| Formula | Case | Functional | Remark | Result |
|---|---|---|---|---|
| N vacancy near the interface of Si<sub>3</sub>N<sub>4</sub> deposited on the polar faces of GaN | 6.0 Å into the GaN from interface 2, the N face, (000-1), of GaN against Si3N4, at a site bonded to 4 Ga | hybrid DFT (HSE06) | one site in one model; this method missed its lab check; includes rebonding | vertical charge transition level above the GaN VBM (charge 0 → -1) 3.82 eV; reorganisation energy released in charge state -1 after vertical charge transition from 0 0.71 eV; vertical charge transition level above the GaN VBM (charge -1 → 0) 2.32 eV; reorganisation energy released in charge state 0 after vertical charge transition from -1 0.79 eV; ΔQ between the relaxed geometries of charge states 0 and -1 7.6 amu^½ Å |
| missing O atom near the interface of an Al<sub>2</sub>O<sub>3</sub> film on GaN(0001) | 1.1 Å into the amorphous Al2O3 from interface 2, the N face, (000-1), of GaN against Al2O3, at a site bonded to 3 Al | hybrid DFT (HSE06) | one site in one model; the defect moves or rebonds away from this site; this method missed its lab check; includes rebonding | vertical charge transition level above the GaN VBM (charge +1 → 0) 3.39 eV; reorganisation energy released in charge state 0 after vertical charge transition from +1 1.96 eV; vertical charge transition level above the GaN VBM (charge 0 → +1) 0.41 eV; reorganisation energy released in charge state +1 after vertical charge transition from 0 1.02 eV; ΔQ between the relaxed geometries of charge states +1 and 0 13.7 amu^½ Å |